DFT results

Formula; Theory; Remark; Ti-N bond length in the transition state (breaking bond) [Å]; Transition-state imaginary-mode wavenumber with immobile slab atoms, sign dropped [cm-1]; net charge on the adsorbate at the saddle point (Bader partitioning) [e]; Change in forward activation energy on including zero-point energy [eV]
Ti(NH₂)F* → TiF* + NH₂* on N/Ti-terminated TiN(100); rev-vdW-DF2; the saddle is mainly another motion than the bond's breaking; 3.44; 145; 0.09; -0.04